Simulation summary

crystal, space group, theory, remark, result
LiSbS2, R-3m, r2SCAN, -, net spin moment 0.00 μB/atom
Sr2NiSbO6, I4/m, r2SCAN, the magnetic order is undecided, net spin moment 0.00 μB/atom
Ti3Te4, C2/m, PBE, -, net spin moment 0.00 μB/atom
PbMnTeO6, P312, PBE, -, average volume per atom 14.1 Å³/atom
NaHg, Cmcm, r2SCAN, -, calculated VBM–CBM gap 0.00 eV
quadruple perovskite LuCu3Fe4O12, -, r2SCAN+U, -, ρ_calc 6.53 g cm⁻³; E_hull (compound itself excluded from the hull) 43 meV atom⁻¹
Ti3Pt3CuSb2, P3m1, r2SCAN, -, average volume per atom 19.1 Å³/atom
lithium hexafluoroplatinate(IV), P4_2/mnm, HSE06, -, "calculated smallest direct band-gap energy Eg,dir 4.83 eV"
zirconium diiodide, C2/m, r2SCAN+D3, -, net spin moment 0.00 μB/atom
KLi2Bi, Fm-3m, HSE06, -, formation enthalpy -0.51 eV per atom
SrCuFeF7, C2/c, r2SCAN, -, average volume per atom 14.3 Å³/atom
SrAuAl2Si, I4mm, r2SCAN, -, ρ_calc 6.00 g cm⁻³; atomization energy per atom 4.01 eV per atom; DOS at EF 0.24 per eV per atom
KHg2InO4, P-1, r2SCAN, -, shear modulus of elasticity 20 GPa; elastic modulus 51 GPa
V3Re4Si, Im-3m, r2SCAN, -, net spin moment 0.00 μB/atom
Tl2SeS, Fmmm, HSE06, -, calculated VBM–CBM gap 0.69 eV
HfV6Sn2Ge4, P6/mmm, r2SCAN, -, E_hull (compound itself excluded from the hull) 43 meV atom⁻¹; DOS at EF 0.47 per eV per atom